Crystal	Symmetry	Theory	Remark	Result
FeNi2S4	C2/m	GGA-PBEsol	doubtful: it relaxed to a cell whose proportions differ from the given one's by over 8%	formation energy -0.47 eV per atom
Fe8CoNi3	C2/m, monoclinic	HSE12s	doubtful: the cell and its end members may not have kept one structure	energy of mixing from Fe2Co and Fe2Ni in the I4/mmm structure -9.979 meV/atom